Computed values

Q: What does PW91 give for the (100) surface of In6Al [C2/m] (17.5 Å film)?
A: The E_vac − E_F is 3.92 eV.

Task: estimate the PBE result for the point defect La_Sr in a sheet of Sr2CuO2I2 (dopant: La, 12.5%).
Answer: E_vac − E_F 5.37 eV

Q: What does r2SCAN give for the (010) surface of Hf2TiC3 [Immm] (4.5 Å film) (remark: doubtful)?
A: The E_vac − E_F is 3.08 eV.

In experiments on TiSi2 (Fddd), the work function is 3.95 eV.
Task: estimate the LDA result for a (001) slab of C54 TiSi2 [Fddd] (film thickness 6.4 Å).
Answer: E_vac − E_F 4.04 eV

Q: What does r2SCAN give for a (100) slab of TaW [Cmmm] (film thickness 4.9 Å)?
A: The E_vac − E_F is 3.68 eV.

In experiments on Al (phase not stated), the work function is 4.28 eV (polycrystal or average over low-index faces).
Task: estimate the PBE result for the (10-10) surface of dhcp Al [P63/mmc] (4.9 Å film).
Answer: E_vac − E_F 4.16 eV

Q: What does PBEsol give for the (11-20) surface of PdNiAgIn2 [P3m1] (8.7 Å film)?
A: The E_vac − E_F is 4.43 eV.

Q: What does r2SCAN give for a (100) slab of TaNbAsP [Imm2] (film thickness 10.1 Å)?
A: The E_vac − E_F is 4.73 eV.